Simulation summary

* Be2 S4 Se1 Zn3 (I-4m2): PET-MAD-S 1.6 (machine-learned potential) B<sub>0</sub> 80 GPa
* In4Al2NSbAs4 (Pm): GGA-PBEsol B<sub>0</sub> 63 GPa
* Cu1 Nb2 Ru1 (Cmmm): GGA-PBEsol B<sub>0</sub> 218 GPa
* NaYOsH6 (F-43m): PET-MAD-S 1.6 (machine-learned potential) B<sub>0</sub> 68 GPa
* S2 Sb2 Se1 (R3m): rev-vdW-DF2 B<sub>0</sub> 37 GPa
* Ta2 W1 Zr1 (P4/mmm): EAM (force field) B<sub>0</sub> 190 GPa
* Zr2InS (R3m): PET-MAD-S 1.6 (machine-learned potential) (remark: doubtful: it relaxed to a cell whose proportions differ from the given one's by over 8%) B<sub>0</sub> 113 GPa
* Ga1 Li1 O6 Sn2 (R3): GGA-PBEsol B<sub>0</sub> 144 GPa
* Al4 Bi3 Sb1 (P-43m): HSE12s B<sub>0</sub> 49 GPa
* In2ScAsS3 (Cm): GGA-PBEsol B<sub>0</sub> 22 GPa
* Cu1 Ir2 Y3 (P4/mmm): GGA-PBEsol B<sub>0</sub> 112 GPa
* ordered SnSi<sub>1.5</sub>Ge<sub>0.5</sub>C<sub>2</sub> (P3m1): GGA-PBEsol B<sub>0</sub> 136 GPa
* N1 Pd1 V3 (Pm-3m): GGA-PBEsol B<sub>0</sub> 253 GPa
* Cs1 P1 Rb2 (Fm-3m): GGA-PBEsol B<sub>0</sub> 16 GPa
* La2 Pt1 Se1 (P4/mmm): HSE B<sub>0</sub> 73 GPa
* Cl2 Ge2 La2 O1 S3 (Pm): MACE-MPA-0 (machine-learned potential) B<sub>0</sub> 22 GPa
* Pb5S4Se (I4/mmm): PET-OMAD-S (machine-learned potential) B<sub>0</sub> 53 GPa
* Cu2 Ga1 Sc1 Te4 (I-4): MACE-MPA-0 (machine-learned potential) B<sub>0</sub> 45 GPa
* As2 P1 Sb3 Y6 (C2/m): MACE-MPA-0 (machine-learned potential) B<sub>0</sub> 67 GPa
* Cl6 K2 Rb1 Sc1 (R-3): GGA-PBEsol B<sub>0</sub> 16 GPa
* Cu4In3GaO8 (P-3m1): PET-MAD-S 1.6 (machine-learned potential) B<sub>0</sub> 144 GPa
* La1 Sb2 Sr1 Zn2 (P-3m1): PET-MAD-S 1.6 (machine-learned potential) B<sub>0</sub> 47 GPa
* Na2AuH5 (I4mm): GGA-PBEsol B<sub>0</sub> 21 GPa
* Ge2 Nb1 Si2 Ti3 (Pm): SevenNet-0 (machine-learned potential) B<sub>0</sub> 122 GPa
* CaPdAgSi2 (I-4m2): GGA-PBEsol B<sub>0</sub> 106 GPa
* ordered Hg<sub>0.25</sub>Zn<sub>0.75</sub>S<sub>0.75</sub>Te<sub>0.25</sub> (P3m1): PET-OMAD-S+D3(BJ) (machine-learned potential) B<sub>0</sub> 67 GPa
* Ru4Zr3Ge (Im-3m): PET-OMat-S (machine-learned potential) B<sub>0</sub> 188 GPa
* Ge1 Nb1 P1 (P4/nmm): GGA-PBEsol B<sub>0</sub> 168 GPa
* Br1 Cl3 Li2 Mg1 (Amm2): GGA-PBEsol B<sub>0</sub> 26 GPa
* Al1 Mo1 Ta1 Ti1 (F-43m): LDA B<sub>0</sub> 192 GPa
* Cr1 Rh1 (P4/mmm): HSE B<sub>0</sub> 299 GPa
* Cl2 Hf1 S2 (P-1): rVV10 B<sub>0</sub> 28 GPa